Computed values

stibnite Sb2S3 in Pnma, interstitial O
functional: DD-RSH-CAM
nearest-neighbour distance dNN of O (neighbour: S), charge +4: 1.47 angstrom
nearest-neighbour distance dNN of O (neighbour: S), charge 0: 1.59 angstrom
nearest-neighbour distance dNN of O (neighbour: Sb), charge -2: 2.07 angstrom